Computed values

compound & space group & theory & remark & result \\
\hline
Ca₄Ir₂Pt₂AlGa & C2 & MACE-MPA-0 (machine-learned potential) & - & lowest optical phonon at the zone centre (negative if imaginary) 59.09 cm⁻¹ \\
TiSnPtS₆ & Cm & rev-vdW-DF2 & doubtful & electron effective mass 0.72 m_e \\